Crystal, Symmetry, System, Method, Result
trigonal IrRu2O6, P-3m1, "biaxial ε∥ = +0.8%, (0001) plane", PBEsol, density of states within about 0.2 eV of the Fermi energy 0.352 states/eV per atom; E(ε) − E(0) 1.478 meV atom⁻¹; half-trace of the in-plane stress tensor (compression negative) 3.451 GPa
hexagonal AlNb2N, P6_3/mmc, "biaxial ε∥ = -1.2%, (10-10) plane", BEEF-vdW, density of states within about 0.2 eV of the Fermi energy 0.276 states/eV per atom